We ran GLLB-SC on rhombohedral perovskite KNbO3 and found that its calculated E_gap is 4.53 eV. We ran HSE on ordered Ge0.5Si0.5C (space group P-4m2, No. 115) (at 5 GPa) and found that its calculated E_gap is 2.31 eV.